Q: What does DFT (r2SCAN) give for an InGaNAs(11-20) slab [R3m] (thickness t = 5.7 Å)?
A: The E$_{surf}$ is 0.82 J m-2.